Calculated properties

Within r2SCAN, an O atom (of a hydroxyl; neighbours Ga at 1.92 Å (which has 4 O), Zn at 2.16 Å (5 O); H at 0.975 Å; 0.97 Å from the defect) at interstitial H (charge +1; as a hydroxyl; nearest metals Ga at 2.3 Å, Zn at 2.4 Å, Zn at 2.6 Å, In at 2.8 Å and In at 2.8 Å) in amorphous InGaZnO4 (remark: not checked against measurements; a learned potential made the glass; includes a lasting rearrangement of the glass; without the cell's charged background, about 0.2 eV higher per unit of positive charge; with the core hole its sign may differ) is found to have an initial-state O 1s binding-energy shift (relative to its element's mean in the defect-free film) of 0.54 eV and an initial-state O 1s binding-energy shift (relative to the same atom without the defect) of 0.87 eV.
An O atom (bonded to 1 In, 1 Ga and 1 Zn; 3.84 Å from the defect) at interstitial H (charge +1; as a hydroxyl; nearest metals Ga at 2.4 Å, Zn at 2.6 Å, In at 2.6 Å, Ga at 3.1 Å and Ga at 3.5 Å) in amorphous In-Ga-Zn oxide (In:Ga:Zn = 1:1:4) was studied in r2SCAN (remark: not checked against measurements; a learned potential made the glass; without the cell's charged background, about 0.2 eV higher per unit of positive charge; with the core hole its sign may differ), where its initial-state O 1s binding-energy shift (relative to its element's mean in the defect-free film) equals 0.38 eV and its initial-state O 1s binding-energy shift (relative to the same atom without the defect) equals 0.27 eV.
Within r2SCAN, an O atom (neighbours Ga at 2.02 Å (which has 6 O), In at 2.17 Å (6 O), In at 2.19 Å (6 O), In at 2.22 Å (6 O)) in amorphous InGaZnO_x (In/Ga/Zn molar ratio 3/1/2) (non-defective cell, melt-quench realization 3) (remark: not checked against measurements; a learned potential made the glass) is found to have an initial-state O 1s binding-energy shift (relative to its element's mean in the defect-free film) of -0.34 eV.
Within r2SCAN, an O atom (bonded to 1 In and 2 Ga; 3.08 Å from the defect) at interstitial H (charge -1; as H on metal; nearest metals In at 1.8 Å, Ga at 2.7 Å, Ga at 2.7 Å, Zn at 2.8 Å and Zn at 2.9 Å) in amorphous InGaZnO_x (In/Ga/Zn molar ratio 1/3/2) (remark: not checked against measurements; a learned potential made the glass; usually not the lowest form at this charge; without the cell's charged background, about 0.2 eV higher per unit of positive charge; with the core hole its sign may differ) is found to have an initial-state O 1s binding-energy shift (relative to its element's mean in the defect-free film) of -0.03 eV and an initial-state O 1s binding-energy shift (relative to the same atom without the defect) of -0.02 eV.
An O atom (bonded to 1 In, 1 Ga and 2 Zn; 3.92 Å from the defect) at interstitial H (charge -1; as H on metal; nearest metals In at 1.9 Å, Ga at 2.0 Å, Ga at 2.1 Å, Ga at 2.8 Å and Zn at 3.4 Å) in amorphous In-Ga-Zn oxide (In:Ga:Zn = 4:2:3) was studied in r2SCAN (remark: not checked against measurements; a learned potential made the glass; usually not the lowest form at this charge; without the cell's charged background, about 0.2 eV higher per unit of positive charge; with the core hole its sign may differ), where its initial-state O 1s binding-energy shift (relative to its element's mean in the defect-free film) equals 0.12 eV and its initial-state O 1s binding-energy shift (relative to the same atom without the defect) equals -0.24 eV.
An O atom (neighbours Ga at 1.90 Å (which has 4 O), In at 2.06 Å (4 O), In at 2.14 Å (6 O); 2.94 Å from the defect) at an O vacancy holding one H (charge +1; as H on metal; the missing O was bonded to 1 In, 1 Ga and 1 Zn; nearest metals Ga at 1.8 Å, In at 2.3 Å, Zn at 2.6 Å, Ga at 3.3 Å and Zn at 3.5 Å) in amorphous InGaZnO_x (In/Ga/Zn molar ratio 2/1/1) was studied in r2SCAN (remark: not checked against measurements; a learned potential made the glass; without the cell's charged background, about 0.2 eV higher per unit of positive charge; with the core hole its sign may differ), where its initial-state O 1s binding-energy shift (relative to its element's mean in the defect-free film) equals 0.11 eV and its initial-state O 1s binding-energy shift (relative to the same atom without the defect) equals 0.39 eV.
An O atom (of a hydroxyl; neighbours Zn at 1.92 Å (which has 3 O), Zn at 2.04 Å (5 O); H at 0.990 Å; 0.99 Å from the defect) at an O vacancy holding two H (charge +2; as one H on metal and a hydroxyl; the missing O was bonded to 1 In, 1 Ga and 2 Zn; nearest metals Ga at 1.9 Å, Zn at 2.0 Å, Zn at 2.2 Å, In at 3.1 Å and Ga at 3.5 Å) in amorphous InGaZnO_x (In/Ga/Zn molar ratio 1/3/6) was studied in r2SCAN (remark: not checked against measurements; a learned potential made the glass; without the cell's charged background, about 0.2 eV higher per unit of positive charge; with the core hole its sign may differ), where its initial-state O 1s binding-energy shift (relative to its element's mean in the defect-free film) equals 0.52 eV and its initial-state O 1s binding-energy shift (relative to the same atom without the defect) equals 1.21 eV.
Within r2SCAN, an O atom (bonded to 3 Ga; 3.26 Å from the defect) at an O vacancy (charge +2; the missing O was bonded to 3 Ga; nearest metals Ga at 2.4 Å, Ga at 2.4 Å, Ga at 3.0 Å, Ga at 3.2 Å and Ga at 3.5 Å) in amorphous Ga2O3 (remark: not checked against measurements; a learned potential made the glass; includes a lasting rearrangement of the glass; without the cell's charged background, about 0.2 eV higher per unit of positive charge; with the core hole its sign may differ) is found to have an initial-state O 1s binding-energy shift (relative to its element's mean in the defect-free film) of -0.13 eV and an initial-state O 1s binding-energy shift (relative to the same atom without the defect) of 0.23 eV.
Within r2SCAN, an O atom (neighbours Zn at 1.94 Å (which has 4 O), In at 2.10 Å (6 O), In at 2.13 Å (6 O), In at 2.32 Å (6 O)) in amorphous InGaZnO_x (In/Ga/Zn molar ratio 2/1/3) (non-defective cell, melt-quench realization 1) (remark: not checked against measurements; a learned potential made the glass) is found to have an initial-state O 1s binding-energy shift (relative to its element's mean in the defect-free film) of -0.29 eV.
Within r2SCAN, an O atom (bonded to 3 In; 3.46 Å from the defect) at an O vacancy (charge 0; the missing O was bonded to 2 In and 2 Zn; nearest metals In at 1.8 Å, Zn at 2.0 Å, Zn at 2.1 Å, In at 2.4 Å and Zn at 3.2 Å) in amorphous InGaZnO_x (In/Ga/Zn molar ratio 3/1/1) (remark: not checked against measurements; a learned potential made the glass; with the core hole its sign may differ) is found to have an initial-state O 1s binding-energy shift (relative to its element's mean in the defect-free film) of -0.56 eV and an initial-state O 1s binding-energy shift (relative to the same atom without the defect) of -0.15 eV.
Within r2SCAN, an O atom (bonded to 1 In and 2 Ga; 3.53 Å from the defect) at an O vacancy (charge 0; the missing O was bonded to 1 Ga and 3 Zn; nearest metals Zn at 1.5 Å, Zn at 1.6 Å, Zn at 1.6 Å, Ga at 2.7 Å and In at 3.5 Å) in amorphous InGaZnO_x (In/Ga/Zn molar ratio 1/2/1) (remark: not checked against measurements; a learned potential made the glass; with the core hole its sign may differ) is found to have an initial-state O 1s binding-energy shift (relative to its element's mean in the defect-free film) of -0.83 eV and an initial-state O 1s binding-energy shift (relative to the same atom without the defect) of 0.01 eV.
Within r2SCAN, an O atom (bonded to 3 Ga and 1 Zn; to 2 Ga and 1 Zn without the defect; 2.65 Å from the defect) at an O vacancy holding one H (charge +1; as H on metal; the missing O was bonded to 2 Ga and 1 Zn; nearest metals Ga at 1.8 Å, Zn at 2.0 Å, Ga at 2.5 Å, Zn at 3.1 Å and Ga at 3.3 Å) in amorphous Ga-Zn oxide (Ga:Zn = 2:1) (remark: not checked against measurements; a learned potential made the glass; without the cell's charged background, about 0.2 eV higher per unit of positive charge; with the core hole its sign may differ) is found to have an initial-state O 1s binding-energy shift (relative to its element's mean in the defect-free film) of -0.14 eV and an initial-state O 1s binding-energy shift (relative to the same atom without the defect) of 0.13 eV.